Calculated properties

NaTl-type LiAl (-1.5% uniaxial strain along [111]) was studied in DFT-PBEsol, where its density of states N(E) averaged over approximately EF ± 0.2 eV equals 0.176 states/eV per atom, its mean Fermi velocity ⟨vF⟩ equals 5.505 10⁵ m/s, its free-carrier plasma energy averaged over all directions equals 2.998 eV, its ωp ∥ c equals 2.597 eV, its ρ0λ averaged over transport directions equals 32.34 10⁻¹⁶ Ω m² and its basal-plane resistivity scaling figure of merit (ρ0λ) equals 28.93 10⁻¹⁶ Ω m².